Compound, Space group, System, Method, Remark, Result
trigonal ordered Zr0.5Ti0.5S2, #164, -, DFT (LDA), -, VRH shear modulus G 34.96 GPa; isotropic Young's modulus in the Voigt–Reuss–Hill (VRH) scheme 84.38 GPa; c11 154.9 GPa; c12 31.35 GPa; c13 11.02 GPa; c33 62.68 GPa
Sb2Se2Te, -, "two-dimensional crystal, 2L, parallel orientation, Se eclipsing Se", HSE06@PBE, doubtful, EA 4.0 eV